First-principles data

3C-carborundum, V(Si)–O(C) pair, 3C polytype, charge state -1, S = 1/2, approximately Cs symmetry; DFT-HSE06; net spin on all the C atoms: 0.95 electrons; net spin on all the O atoms: 0.00 electrons; net spin on all the Si atoms: 0.04 electrons